DFT results

- rhombohedral Na4 P2 Ra1 (R-3m), uniaxial strain ε = -3% along [1-100]: r2SCAN meta-GGA volume per atom 25.8 Å³ per atom